Calculated properties

Calculations on C trapped at a vacancy of B in hexagonal tantalum diboride in P6/mmm, no. 191 (C 3-fold coordinated to B, vacancy creation included, C from CH4 precursor giving off H2, B removed to its elemental phase) with r2SCAN (remark: not checked against measurements; the real crystal is probably full of vacancies, unlike this ideal one) yield an energy of solution ΔE_sol (ZPE not included) of 4.15 eV and a dissolution energy including zero-point vibrational energy of 3.57 eV. With rev-vdW-DF2 on r²SCAN+rVV10 geometries, we obtain for one CH4 molecule in vitreous TiSi2O6 (most stable location in one simulation box, center-to-nearest-atom distance in undisturbed glass: 3.01 Å, shortest contact: H···O 2.42 Å) (remark: not checked against measurements; a learned potential made the glass) a solution energy (relative to the free gas, negative if bound) of -0.24 eV. Calculations on In on Ru's site in RuAl in Pm-3m (rich limits set by the pure elements or spontaneous vacancies, ignoring other compounds) with PBEsol on r²SCAN geometries (remark: not checked against measurements) yield a dissolution energy of In from bulk In (Ru-rich) of 1.07 eV and a dissolution energy of In from bulk In (Al-rich) of -0.18 eV. With HSE06 on r²SCAN geometries, we obtain for an additional Sc atom in F-doped silica glass (SiOF) with 7% F (q = +2, midgap Fermi level, mean over the most stable site in each supercell) (remark: not checked against measurements; the glass is a bond-switching model) a solution energy (atomic Sc reference) of -3.99 eV. With optB86b-vdW on r²SCAN geometries, we obtain for Zr at the Si position (Zr_Si) in orthorhombic rhodium monosilicide in Pnma, no. 62 (remark: not checked against measurements) a solution energy of Zr relative to bulk Zr and bulk Si of 1.35 eV. Calculations on the C interstitial (C_i) in cubic tungsten mononitride in Pm-3m, no. 221 (C in its ground-state site, adjacent to 6 W, carbon reference state: diamond) with PBEsol on rescaled r²SCAN geometries (remark: not checked against measurements) yield an energy of solution ΔE_sol (ZPE not included) of 0.19 eV. Calculations on Mg_i in amorphous La2Si2O7 (charge state 0, averaged over the lowest-energy site in each cell) with HSE06 on r²SCAN geometries (remark: not checked against measurements; a learned potential made the glass; the glass settled further in some cells) yield a solution energy (atomic Mg reference) of -1.81 eV. Calculations on Y at the Al position (Y_Al) in cubic scandium trialuminide in Pm-3m, no. 221 with r2SCAN (remark: not checked against measurements) yield a solution energy of Y relative to bulk Y and bulk Al of 1.89 eV.